Simulation summary

crystal & case & theory & shortest bond from adsorbate Hf to surface Ru [Å] \\
\hline
Hf(OEt)4 adsorbed on Ru(0001), with a quarter layer of O in hcp hollows (2×2) & coverage 0.57 per nm², intact & rev-vdW-DF2 & 2.81 \\